Task: estimate the r2SCAN+rVV10 shifted to the HSE06 gap result for KBiPo2 [R-3m].
Answer: computed excess of the optical onset over the energy gap 0.14 eV, photon energy at which the direct absorption coefficient reaches 10 μm⁻¹ 1.53 eV, direct absorption coefficient at 589 nm 32 per μm and limiting efficiency of a 0.5-micrometre-thick solar cell based on the direct absorption spectrum 26.0 %

Q: What does r2SCAN shifted to the HSE06 gap+SOC give for CsRbTlSb [Imm2]?
A: The computed excess of the optical onset over the energy gap is 0.47 eV, the photon energy at which the direct absorption coefficient reaches 10 μm⁻¹ is 1.22 eV, the direct absorption coefficient at 589 nm is 21 per μm and the limiting efficiency of a 0.5-micrometre-thick solar cell based on the direct absorption spectrum is 1.3 %.

Q: What does r2SCAN shifted to the HSE06 gap give for Sr5W2N7 [P-1]?
A: The computed excess of the optical onset over the energy gap is 0.11 eV, the photon energy at which the direct absorption coefficient reaches 10 μm⁻¹ is 3.65 eV, the direct absorption coefficient at 589 nm is 0.00 per μm and the limiting efficiency of a 0.5-micrometre-thick solar cell based on the direct absorption spectrum is 15.9 %.

Q: What does r2SCAN+rVV10 shifted to the HSE06 gap give for Ba5Sb2AsO [Cmc21]?
A: The computed excess of the optical onset over the energy gap is 0.12 eV, the photon energy at which the direct absorption coefficient reaches 10 μm⁻¹ is 0.85 eV, the direct absorption coefficient at 589 nm is 16 per μm and the limiting efficiency of a 0.5-micrometre-thick solar cell based on the direct absorption spectrum is 16.3 %.

Q: What does r2SCAN shifted to the HSE06 gap+SOC give for Rb2Ca2BiAs [P4mm]?
A: The computed excess of the optical onset over the energy gap is 0.34 eV, the photon energy at which the direct absorption coefficient reaches 10 μm⁻¹ is 2.30 eV, the direct absorption coefficient at 589 nm is 5.9 per μm and the limiting efficiency of a 0.5-micrometre-thick solar cell based on the direct absorption spectrum is 25.3 %.

Task: estimate the r2SCAN shifted to the HSE06 gap+SOC result for BiAuS2 [Pm].
Answer: computed excess of the optical onset over the energy gap 0.26 eV, photon energy at which the direct absorption coefficient reaches 10 μm⁻¹ 1.66 eV, direct absorption coefficient at 589 nm 24 per μm and limiting efficiency of a 0.5-micrometre-thick solar cell based on the direct absorption spectrum 22.8 %

Q: What does r2SCAN+rVV10 shifted to the HSE06 gap give for Ba2Cu2Te2S [C2/m]?
A: The computed excess of the optical onset over the energy gap is 0.18 eV, the photon energy at which the direct absorption coefficient reaches 10 μm⁻¹ is 2.87 eV, the direct absorption coefficient at 589 nm is 3.8 per μm and the limiting efficiency of a 0.5-micrometre-thick solar cell based on the direct absorption spectrum is 23.5 %.

Q: What does r2SCAN+rVV10 shifted to the HSE06 gap give for K4PH [C2/c]?
A: The computed excess of the optical onset over the energy gap is 0.10 eV, the photon energy at which the direct absorption coefficient reaches 10 μm⁻¹ is 1.48 eV, the direct absorption coefficient at 589 nm is 20 per μm and the limiting efficiency of a 0.5-micrometre-thick solar cell based on the direct absorption spectrum is 29.7 %.

Task: estimate the r2SCAN shifted to the HSE06 gap+SOC result for Fr2PbCl4 [I4/mmm].
Answer: computed excess of the optical onset over the energy gap 0.00 eV, photon energy at which the direct absorption coefficient reaches 10 μm⁻¹ 3.81 eV, direct absorption coefficient at 589 nm 0.00 per μm and limiting efficiency of a 0.5-micrometre-thick solar cell based on the direct absorption spectrum 14.7 %

Task: estimate the r2SCAN+U shifted to the HSE06 gap result for CuMoF6 [P-1].
Answer: computed excess of the optical onset over the energy gap 0.07 eV, photon energy at which the direct absorption coefficient reaches 10 μm⁻¹ 2.39 eV, direct absorption coefficient at 589 nm 0.00 per μm and limiting efficiency of a 0.5-micrometre-thick solar cell based on the direct absorption spectrum 16.7 %

Task: estimate the r2SCAN+rVV10 shifted to the HSE06 gap result for RbAgBr6 [P-1].
Answer: computed excess of the optical onset over the energy gap 0.10 eV, photon energy at which the direct absorption coefficient reaches 10 μm⁻¹ 2.62 eV, direct absorption coefficient at 589 nm 0.44 per μm and limiting efficiency of a 0.5-micrometre-thick solar cell based on the direct absorption spectrum 18.1 %

Q: What does r2SCAN+rVV10 shifted to the HSE06 gap give for LiSbOS [Pca21]?
A: The computed excess of the optical onset over the energy gap is 0.45 eV, the photon energy at which the direct absorption coefficient reaches 10 μm⁻¹ is 2.70 eV, the direct absorption coefficient at 589 nm is 0.00 per μm and the limiting efficiency of a 0.5-micrometre-thick solar cell based on the direct absorption spectrum is 14.6 %.